First-principles data

[HSE06] zirconium(IV) oxide (ZrO2) (space group P42/nmc, No. 137), P atom occupying an O lattice site, atoms exchanged with reservoirs of the pure elements (remark: an unsure finite-size correction; not checked against measurements): defect formation enthalpy with the Fermi energy at midgap = 1.99 eV, stable charge state q at midgap EF = 7 e, defect formation energy at the valence band maximum (q = +7) = -18.09 eV
[HSE06] tetragonal rutile tin(IV) oxide, Zn atom occupying a Sn lattice site, atoms exchanged with reservoirs of the pure elements (remark: not checked against measurements): defect formation enthalpy with the Fermi energy at midgap = 4.97 eV, stable charge state q at midgap EF = -2 e, defect formation energy at the valence band maximum (q = +1) = 4.59 eV, defect formation energy at the valence band maximum (q = -1) = 6.74 eV, defect formation energy at the valence band maximum (q = -2) = 7.83 eV
[r2SCAN with HSE06 band edges] gallium monoarsenide (GaAs), Si atom occupying an As lattice site, atoms exchanged with reservoirs of the pure elements (remark: not checked against measurements): defect formation enthalpy with the Fermi energy at midgap = 1.18 eV, stable charge state q at midgap EF = -1 e
[rev-vdW-DF2 with HSE06 band edges] alpha-GeTe (space group R3m), Be on Ge's site, with the pure elements as reservoirs (remark: not checked against measurements): defect formation enthalpy with the Fermi energy at midgap = 0.33 eV, stable charge state q at midgap EF = 0.00 e
[HSE06] rutile titanium(IV) oxide (space group P42/mnm, No. 136), interstitial H, atoms exchanged with reservoirs of the pure elements (remark: not checked against measurements): defect formation enthalpy with the Fermi energy at midgap = -1.22 eV, stable charge state q at midgap EF = 1 e, defect formation energy at the valence band maximum (q = +1) = -2.93 eV, defect formation energy at the valence band maximum (q = 0) = 0.26 eV
[HSE06] aluminium nitride (AlN), Ge atom occupying an Al lattice site, atoms exchanged with reservoirs of the pure elements (remark: not checked against measurements): defect formation enthalpy with the Fermi energy at midgap = 2.92 eV, stable charge state q at midgap EF = 1 e, defect formation energy at the valence band maximum (q = +1) = 0.13 eV, defect formation energy at the valence band maximum (q = -1) = 9.63 eV
[rev-vdW-DF2 with HSE06 band edges] zinc-blende CdS (space group F-43m), Ta on Cd's site, with the pure elements as reservoirs (remark: an unsure finite-size correction; not checked against measurements): defect formation enthalpy with the Fermi energy at midgap = 0.40 eV, stable charge state q at midgap EF = 3 e
[r2SCAN with HSE06 band edges] rhombohedral aluminium trifluoride, Mo atom occupying an Al lattice site, atoms exchanged with reservoirs of the pure elements (remark: not checked against measurements): defect formation enthalpy with the Fermi energy at midgap = 5.66 eV, stable charge state q at midgap EF = 0.00 e